Computed values

monoclinic ZrTi₃Si₂Ge₂ (space group Pm, monoclinic)
functional: DFT (LDA)
electronic DOS in a window of about ±0.2 eV centered on the Fermi energy: 0.398 states/eV per atom

trigonal Ti₂Nb₂VN₅ (space group P3m1, trigonal)
functional: MS-PBEl
electronic DOS in a window of about ±0.2 eV centered on the Fermi energy: 0.517 states/eV per atom